Simulation summary

A15 Fe
functional: optB88-vdW
net moment: 2.25 μB/atom
experiment: Fe (bcc α): saturation moment per atom = 2.2 μB